Simulation summary

| compound | case | theory | remark | result |
|---|---|---|---|---|
| a-SiO₂ with a surface OH coverage of 4.1 per nm² | reaction O-H* + Ru(EtCp)2 → O-Ru(EtCp)* + EtCpH (Ru(EtCp)2 = bis(ethylcyclopentadienyl)ruthenium) at a full inhibitor layer of trimethoxy(propyl)silane (bound by Si(nPr)(OMe)3 + H* → SiC5H13O2* + CH4O; 2.8 per nm²), less one molecule per cell,, 1.45 nm² surface unit cell, gas-phase pressure of 10 Pa | transition-state theory on rev-vdW-DF2//r²SCAN+rVV10 | not checked against measurements; one patch of a glass that a learned potential made; the slab has a lower form; with estimated vibrations | Arrhenius activation energy of the reaction from the adsorbed state (250 °C) 2.36 eV; log10 of the rate constant of the reaction from the adsorbed state in s⁻¹ (250 °C) -11.7; log10 of the reverse rate constant in s⁻¹ (250 °C) 5.4; Arrhenius activation energy of desorption of the gaseous product (250 °C) 1.23 eV; log10 of the rate constant of desorption of the gaseous product in s⁻¹ (250 °C) 5.9; log10 of the reaction probability per collision (250 °C) -23.9 |
| amorphous InGaZnO4 | In atom (neighbours O at 2.11, 2.12, 2.13 and 2.27 Å; nearest metal Zn at 3.04 Å; 2.05 Å from the defect) with the most spin in its sphere at an O vacancy (charge +1; the missing O was bonded to 1 In and 3 Zn; nearest metals Zn at 2.0 Å, In at 2.1 Å, Zn at 2.2 Å, Zn at 2.5 Å and Zn at 3.4 Å) | HSE06 on r²SCAN geometries | not checked against measurements; a learned potential made the glass; it may ionize in a larger cell; this method's Ga and In couplings were 30 to 70% too small in two measured radicals; the isotropic part lacks core polarization; this form is never the stable one in HSE06 | isotropic ¹¹⁵In hyperfine coupling 3059 MHz; principal ¹¹⁵In hyperfine value (smallest in size) 2996 MHz; principal ¹¹⁵In hyperfine value (middle in size) 2999 MHz; principal ¹¹⁵In hyperfine value (largest in size) 3183 MHz |